DFT results

FeCo₇ [Im3̄m]
functional: r2SCAN
density: 8.79 g/cc
energy above the convex hull of competing phases: 4 meV atom⁻¹
cohesive energy Ec: 4.77 eV atom⁻¹
D(EF): 0.83 per eV per atom

Sr₃AlAs₃ [Cmce]
functional: r2SCAN+rVV10
density: 4.29 g/cc
energy above the convex hull of competing phases: -41 meV atom⁻¹
cohesive energy Ec: 3.96 eV atom⁻¹
measured: Sr3AlAs3 (orthorhombic): density 4.29 g/cm³ (200 K, from X-ray cell)

GaCr₄Se₈ [F4̄3m]
functional: r2SCAN
density: 5.35 g/cc
energy above the convex hull of competing phases: 4 meV atom⁻¹
cohesive energy Ec: 3.63 eV atom⁻¹
D(EF): 0.65 per eV per atom

chalcopyrite BeSnAs₂
functional: r2SCAN
density: 5.17 g/cc
energy above the convex hull of competing phases: -73 meV atom⁻¹
cohesive energy Ec: 3.43 eV atom⁻¹

Mg₅CdS₆ [C2/m]
functional: r2SCAN+rVV10
density: 3.28 g/cc
energy above the convex hull of competing phases: 19 meV atom⁻¹
cohesive energy Ec: 3.93 eV atom⁻¹

Gd₂(CN₂)NI [Cmmm]
functional: r2SCAN
density: 6.71 g/cc
energy above the convex hull of competing phases: -26 meV atom⁻¹
cohesive energy Ec: 5.79 eV atom⁻¹

Pr3Si6N11 [P4bm]
functional: r2SCAN+rVV10
density: 5.00 g/cc
energy above the convex hull of competing phases: -36 meV atom⁻¹

Lu5Si3 [P63/mcm]
functional: r2SCAN
density: 8.95 g/cc
energy above the convex hull of competing phases: -70 meV atom⁻¹
cohesive energy Ec: 5.22 eV atom⁻¹
D(EF): 0.46 per eV per atom
measured: density 8.884 g/cm³ (X-ray)

LaCu₃ [Cmcm]
functional: r2SCAN
density: 7.78 g/cc
cohesive energy Ec: 4.04 eV atom⁻¹
D(EF): 0.473 per eV per atom

Ba3Cu2O6 [I4/mmm]
functional: r2SCAN
density: 6.29 g/cc
energy above the convex hull of competing phases: 89 meV atom⁻¹
cohesive energy Ec: 4.70 eV atom⁻¹
D(EF): 0.17 per eV per atom

Ba3Zr2O7 [I4/mmm]
functional: r2SCAN+rVV10
density: 6.13 g/cc
energy above the convex hull of competing phases: -1 meV atom⁻¹
cohesive energy Ec: 6.74 eV atom⁻¹

cubic indium(III) nitride
functional: r2SCAN
density: 6.85 g/cc
energy above the convex hull of competing phases: 13 meV atom⁻¹
cohesive energy Ec: 3.68 eV atom⁻¹
D(EF): 0.00 per eV per atom
measured: density 6.97 g/cm³ (cubic, X-ray); InN (P63mc): cohesive energy 3.86 eV per atom (heats of formation)